{"formula": "Al3GaP4", "sg": "P-43m, #215", "case": "Ga-site Zr, atomically ordered alloy, growth limit most favourable to defect formation, zirconium and gallium chemical potentials of -2.08 and 0 eV, respectively, measured from the elements", "xc": "r2SCAN with HSE06 band edges", "remark": "not checked against measurements", "defect formation energy at the valence band maximum (q = +1) [eV]": 1.13, "defect formation energy at the valence band maximum (q = -1) [eV]": 5.41, "formation energy ΔEf with the Fermi level at the center of the bandgap [eV]": 2.29}
{"formula": "ZrSiO4", "sg": "I41/amd", "case": "Ru on Si's site, with the pure elements as reservoirs", "xc": "DFT-HSE06", "remark": "a hybrid suits this metal reservoir poorly; not checked against measurements", "defect formation energy at the valence band maximum (q = -2) [eV]": 17.21, "defect formation energy at the valence band maximum (q = -3) [eV]": 22.57, "defect formation energy at the valence band maximum (q = -4) [eV]": 28.82}